Ti3Sn2O10 (Cmm2)
functional: r2SCAN
n-type DOS effective mass: 1.2 m₀
effective conduction band density of states (300 K): 3.3e+19 cm^-3
energy separation between the two lowest conduction bands: 0.19 eV
hole effective mass: 2.0 m₀
m*_DOS,h: 1.8 m₀
effective valence band density of states (300 K): 6.3e+19 cm^-3

AgCu2F5 (Cmcm)
functional: r2SCAN
n-type DOS effective mass: 6.6 m₀
effective conduction band density of states (300 K): 4.3e+20 cm^-3
energy offset of the next same-spin conduction band: 0.01 eV
hole effective mass: 4.3 m₀
m*_DOS,h: 15 m₀
effective valence band density of states (300 K): 1.4e+21 cm^-3

RbUF5 (P2_1/c)
functional: r2SCAN+U
n-type DOS effective mass: 17 m₀
effective conduction band density of states (300 K): 1.8e+21 cm^-3
energy offset of the next same-spin conduction band: 0.00 eV
energy offset to the CBM of the other spin channel: 0.93 eV
hole effective mass: 27 m₀
m*_DOS,h: 13 m₀

MgNiVO(PO4)2 (Pnma)
functional: r2SCAN+U
n-type DOS effective mass: 11 m₀
effective conduction band density of states (300 K): 9.1e+20 cm^-3
energy offset of the next same-spin conduction band: 0.00 eV
hole effective mass: 12 m₀
m*_DOS,h: 10 m₀
effective valence band density of states (300 K): 8.3e+20 cm^-3

KZrS2F (P2_1/m)
functional: r2SCAN
n-type DOS effective mass: 3.1 m₀
effective conduction band density of states (300 K): 1.3e+20 cm^-3
energy separation between the two lowest conduction bands: 0.26 eV
hole effective mass: 0.66 m₀
m*_DOS,h: 2.8 m₀
effective valence band density of states (300 K): 1.2e+20 cm^-3

KAg2LaCl6 (R3)
functional: r2SCAN+rVV10
n-type DOS effective mass: 0.57 m₀
effective conduction band density of states (300 K): 1.1e+19 cm^-3
energy separation between the two lowest conduction bands: 0.28 eV
hole effective mass: 1.4 m₀
m*_DOS,h: 6.5 m₀
effective valence band density of states (300 K): 4.2e+20 cm^-3

C8HCsN4O2 (P-1)
functional: r2SCAN+rVV10
n-type DOS effective mass: 10 m₀
effective conduction band density of states (300 K): 8.4e+20 cm^-3
energy separation between the two lowest conduction bands: 0.03 eV
hole effective mass: 3.1 m₀
m*_DOS,h: 5.4 m₀
effective valence band density of states (300 K): 3.2e+20 cm^-3

MgFeP2O7 (P-1)
functional: r2SCAN+U
n-type DOS effective mass: 4.2 m₀
effective conduction band density of states (300 K): 2.2e+20 cm^-3
energy offset of the next same-spin conduction band: 0.00 eV
m*_DOS,h: 26 m₀
effective valence band density of states (300 K): 3.4e+21 cm^-3
separation of the two highest valence bands in the VBM spin channel: 0.21 eV

BaMg2P2 (P-3m1)
functional: r2SCAN+rVV10
n-type DOS effective mass: 1.3 m₀
effective conduction band density of states (300 K): 3.7e+19 cm^-3
energy separation between the two lowest conduction bands: 1.87 eV
hole effective mass: 0.70 m₀
m*_DOS,h: 1.7 m₀
effective valence band density of states (300 K): 5.6e+19 cm^-3

Ga-jadeite (NaGaSi2O6)
functional: r2SCAN
n-type DOS effective mass: 0.43 m₀
effective conduction band density of states (300 K): 7.1e+18 cm^-3
energy separation between the two lowest conduction bands: 2.50 eV
hole effective mass: 3.9 m₀
m*_DOS,h: 5.8 m₀
effective valence band density of states (300 K): 3.5e+20 cm^-3

Na3NiIn2O6 (C2/m)
functional: r2SCAN+U
n-type DOS effective mass: 9.6 m₀
effective conduction band density of states (300 K): 7.4e+20 cm^-3
energy offset of the next same-spin conduction band: 1.76 eV
hole effective mass: 7.2 m₀
m*_DOS,h: 5.4 m₀
effective valence band density of states (300 K): 3.2e+20 cm^-3

CaZnPF (P4/nmm)
functional: r2SCAN
n-type DOS effective mass: 0.39 m₀
effective conduction band density of states (300 K): 6.1e+18 cm^-3
energy separation between the two lowest conduction bands: 0.40 eV
hole effective mass: 0.54 m₀
m*_DOS,h: 4.3 m₀
effective valence band density of states (300 K): 2.3e+20 cm^-3

Li4CoF7 (Imm2)
functional: r2SCAN+U
n-type DOS effective mass: 25 m₀
effective conduction band density of states (300 K): 3.2e+21 cm^-3
energy offset of the next same-spin conduction band: 0.18 eV
hole effective mass: 28 m₀
m*_DOS,h: 14 m₀
effective valence band density of states (300 K): 1.4e+21 cm^-3

H-LaBO3 (P2_1/m)
functional: r2SCAN
n-type DOS effective mass: 4.2 m₀
effective conduction band density of states (300 K): 2.2e+20 cm^-3
energy separation between the two lowest conduction bands: 0.29 eV
hole effective mass: 1.5 m₀
m*_DOS,h: 1.9 m₀
effective valence band density of states (300 K): 6.6e+19 cm^-3

K3Na2LiTeO6 (Cc)
functional: r2SCAN
n-type DOS effective mass: 0.47 m₀
effective conduction band density of states (300 K): 8e+18 cm^-3
energy separation between the two lowest conduction bands: 1.44 eV
hole effective mass: 9.7 m₀
m*_DOS,h: 10 m₀
effective valence band density of states (300 K): 7.9e+20 cm^-3

Th(SO4)(TeO3) (P21/c)
functional: r2SCAN
n-type DOS effective mass: 5.3 m₀
effective conduction band density of states (300 K): 3e+20 cm^-3
energy separation between the two lowest conduction bands: 0.00 eV
hole effective mass: 4.8 m₀
m*_DOS,h: 5.5 m₀
effective valence band density of states (300 K): 3.3e+20 cm^-3

AmIF (P4/nmm)
functional: r2SCAN+rVV10
n-type DOS effective mass: 0.80 m₀
effective conduction band density of states (300 K): 1.8e+19 cm^-3
energy offset of the next same-spin conduction band: 0.05 eV
hole effective mass: 46 m₀
m*_DOS,h: 46 m₀
effective valence band density of states (300 K): 7.8e+21 cm^-3

Y2TiSnO7 (Imma)
functional: r2SCAN
n-type DOS effective mass: 2.0 m₀
effective conduction band density of states (300 K): 7.3e+19 cm^-3
energy separation between the two lowest conduction bands: 0.16 eV
hole effective mass: 1.3 m₀
m*_DOS,h: 1.3 m₀
effective valence band density of states (300 K): 3.5e+19 cm^-3

CsNpTeSe (R3m)
functional: r2SCAN+rVV10
n-type DOS effective mass: 0.99 m₀
effective conduction band density of states (300 K): 2.5e+19 cm^-3
energy offset of the next same-spin conduction band: 0.16 eV
hole effective mass: 1.0 m₀
m*_DOS,h: 3.3 m₀
effective valence band density of states (300 K): 1.5e+20 cm^-3

MgAl2SiN4 (I-42m)
functional: r2SCAN
n-type DOS effective mass: 0.40 m₀
effective conduction band density of states (300 K): 6.4e+18 cm^-3
energy separation between the two lowest conduction bands: 0.92 eV
hole effective mass: 2.5 m₀
m*_DOS,h: 8.7 m₀
effective valence band density of states (300 K): 6.5e+20 cm^-3

Cs2Pd3S4 (P6_3/mmc)
functional: r2SCAN+rVV10
n-type DOS effective mass: 5.4 m₀
effective conduction band density of states (300 K): 3.1e+20 cm^-3
energy separation between the two lowest conduction bands: 0.03 eV
hole effective mass: 11 m₀
m*_DOS,h: 15 m₀
effective valence band density of states (300 K): 1.5e+21 cm^-3

Na2CaNiF6 (P2_1/c)
functional: r2SCAN+U
n-type DOS effective mass: 20 m₀
effective conduction band density of states (300 K): 2.3e+21 cm^-3
energy offset of the next same-spin conduction band: 0.00 eV
energy offset to the CBM of the other spin channel: 0.38 eV
hole effective mass: 35 m₀
m*_DOS,h: 21 m₀

RbPtO2 (Cmcm)
functional: r2SCAN
n-type DOS effective mass: 24 m₀
effective conduction band density of states (300 K): 3e+21 cm^-3
energy offset of the next same-spin conduction band: 0.00 eV
hole effective mass: 1.5 m₀
m*_DOS,h: 11 m₀
effective valence band density of states (300 K): 9.4e+20 cm^-3

Na3LaNp2Te6 (C2/m)
functional: r2SCAN+rVV10
n-type DOS effective mass: 0.79 m₀
effective conduction band density of states (300 K): 1.8e+19 cm^-3
energy offset of the next same-spin conduction band: 0.19 eV
energy offset to the CBM of the other spin channel: 0.33 eV
hole effective mass: 0.83 m₀
m*_DOS,h: 0.54 m₀

NiSnTeO6 (P-31c)
functional: r2SCAN+U
n-type DOS effective mass: 0.27 m₀
effective conduction band density of states (300 K): 3.5e+18 cm^-3
energy offset of the next same-spin conduction band: 2.49 eV
hole effective mass: 4.6 m₀
m*_DOS,h: 8.0 m₀
effective valence band density of states (300 K): 5.7e+20 cm^-3

BaMg2Hf2O7 (I4/mmm)
functional: r2SCAN
n-type DOS effective mass: 0.97 m₀
effective conduction band density of states (300 K): 2.4e+19 cm^-3
energy separation between the two lowest conduction bands: 0.01 eV
hole effective mass: 1.9 m₀
m*_DOS,h: 4.2 m₀
effective valence band density of states (300 K): 2.2e+20 cm^-3

NpI4Cl (I4/m)
functional: r2SCAN+rVV10
n-type DOS effective mass: 4.3 m₀
effective conduction band density of states (300 K): 2.2e+20 cm^-3
energy offset of the next same-spin conduction band: 0.05 eV
hole effective mass: 5.3 m₀
m*_DOS,h: 4.9 m₀
effective valence band density of states (300 K): 2.7e+20 cm^-3

Li3Ta7O19 (P6_3/m)
functional: r2SCAN
n-type DOS effective mass: 1.9 m₀
effective conduction band density of states (300 K): 6.7e+19 cm^-3
energy separation between the two lowest conduction bands: 0.18 eV
hole effective mass: 3.3 m₀
m*_DOS,h: 5.9 m₀
effective valence band density of states (300 K): 3.6e+20 cm^-3

BiAs2S4 (P1)
functional: r2SCAN+rVV10
n-type DOS effective mass: 2.4 m₀
effective conduction band density of states (300 K): 9.2e+19 cm^-3
energy separation between the two lowest conduction bands: 0.18 eV
hole effective mass: 1.3 m₀
m*_DOS,h: 1.9 m₀
effective valence band density of states (300 K): 6.7e+19 cm^-3

CsGaSn2F8 (P-1)
functional: r2SCAN
n-type DOS effective mass: 1.1 m₀
effective conduction band density of states (300 K): 2.7e+19 cm^-3
energy separation between the two lowest conduction bands: 1.40 eV
hole effective mass: 2.2 m₀
m*_DOS,h: 4.9 m₀
effective valence band density of states (300 K): 2.7e+20 cm^-3

ZrO2 (Pbca)
functional: r2SCAN
n-type DOS effective mass: 1.3 m₀
effective conduction band density of states (300 K): 3.7e+19 cm^-3
energy separation between the two lowest conduction bands: 0.46 eV
hole effective mass: 2.1 m₀
m*_DOS,h: 2.0 m₀
effective valence band density of states (300 K): 7.3e+19 cm^-3

K3USe4 (P2/c)
functional: r2SCAN+rVV10
n-type DOS effective mass: 18 m₀
effective conduction band density of states (300 K): 1.9e+21 cm^-3
energy offset of the next same-spin conduction band: 0.00 eV
m*_DOS,h: 25 m₀
effective valence band density of states (300 K): 3.1e+21 cm^-3
separation of the two highest valence bands in the VBM spin channel: 0.00 eV